DFT results

SCAN+rVV10 run on CoSr2I6 [C2/m, no. 12] finished: calculated band gap = 0.66 eV
PET-OMat-S (machine-learned potential) run on NbAgCo4 [F-43m, no. 216], on the lattice of NbAgCu4 finished: lowest optical phonon at the zone centre (negative if imaginary) = 118.7 cm⁻¹
PBEsol run on In3B2As5 [I-4m2, no. 119] (remark: without LO-TO splitting) finished: top optical phonon = 546 cm-1
r2SCAN+D3(BJ) run on Sb2Se2S [C2/m, no. 12] finished: highest zone-centre vibration of the computed cell = 225.7 cm⁻¹